Ca3InTe4 in No. 221 was studied in r²SCAN, where its theoretical density equals 4.81 g/cc, its energy relative to competing phases equals 47 meV/atom, its E_coh equals 3.73 eV per atom and its density of states at the Fermi level equals 0.17 per eV per atom.

A (110)-oriented surface of ZnSn2O5 in No. 63 was studied in r²SCAN, where its specific surface energy equals 0.90 J/m².

Within a learned potential, on slabs that it relaxed and DFT didn't, rhombohedral lanthanum aluminum oxide in No. 167 is found to have a Wulff-averaged surface energy from slabs optimized by a machine learning interatomic potential without DFT relaxation of 1.81 J/m², a Wulff area fraction of the main facet family from slabs relaxed with a machine-learning potential but not with DFT of 24 %, an equilibrium crystal shape (ECS) flatness (slabs relaxed by ML potential, not DFT) of 1.01, a Wulff shape elongation (MLIP-relaxed slabs, no DFT relaxation) of 1 and a sphericity of the equilibrium crystal shape from slabs relaxed with a machine-learning potential rather than DFT of 0.96.

Within r2SCAN+rVV10, PdRuSbTe3 in No. 6 is found to have a net magnetic moment μ of 0.00 μB/atom.